When CuFeScIrO5 in P3m1 is calculated with DFT (r2SCAN), the formation enthalpy is -1.8 eV per atom.
We ran DFT-PBEsol on the scandium vanadium nitride Sc2VN3 in Immm and found that its formation enthalpy is -1.7 eV per atom.